CaCo3CuB in #191, +0.75% biaxial strain in the (0001) plane by r2SCAN -> magnetic moment 0.5 μB per atom
H2FeO2 in #12 by rev-vdW-DF2 (remark: not the ground state) -> magnetic moment 0.0 μB per atom
TiRhCoCu in #216 by PBEsol+SOC -> magnetic moment 0.1 μB per atom
FePd2Pt5 in #139, at 1.5 GPa by PBEsol -> magnetic moment 0.6 μB per atom
VCo4Ga3 in #63 by optPBE-vdW -> magnetic moment 0.3 μB per atom
Zr4Ir2Co in #166, +2% biaxial strain in the (0001) plane, other dimensions held by r2SCAN -> magnetic moment 0.2 μB per atom
Zr3Cr2C2N3 in I4mm by HSE06 -> magnetic moment 0.6 μB per atom
NdHI2 in #160 by mTASK (remark: not the ground state) -> magnetic moment 0.8 μB per atom